Simulation summary

Calculations on MoS2Se2W [P-6m2, no. 187] ((0001)-plane biaxial strain: +3.6%) with MACE-MPA-0+D3(BJ) (machine-learned potential) yield an E_strained − E_unstrained of 39.14 meV per atom and an avg. in-plane stress (+ = tension) of 8.294 GPa.
With MACE-MPA-0 (machine-learned potential), we obtain for Co3NiSi8 [R-3m] (+1% biaxial strain in the (0001) plane) an E_strained − E_unstrained of 2.899 meV per atom and an avg. in-plane stress (+ = tension) of 3.508 GPa.